Simulation summary

At the GGA-PBEsol level, the Ga(Ni) defect in hcp nickel (substitution level 1/36) shows a DOS near EF (about ±0.4 eV) of 1.584 states/eV per atom, a spin polarization near EF of -65.96 %, a net spin magnetic moment per cell of 20.65 μ_B and a largest on-site spin moment of 0.689 μ_B.